Calculated properties

r2SCAN+rVV10 shifted to the HSE06 gap predicts that C16H12CdO5 (P2/c) has a calculated absorption onset energy minus bandgap of 0.15 eV, a lowest photon energy with direct absorption coefficient α_dir ≥ 10 μm⁻¹ of 2.70 eV, an α_direct at λ = 589 nm of 0.00 per μm and a η_max of an ideal 0.5 μm thick solar cell (direct transitions only) of 8.5 %.
Experimentally, SnO (P4/nmm) has a band gap of 0.7 eV (indirect, optical absorption). r2SCAN with spin–orbit coupling gives tin monoxide (SnO) (Pca21) an E_g (r2SCAN+SOC) of 1.86 eV.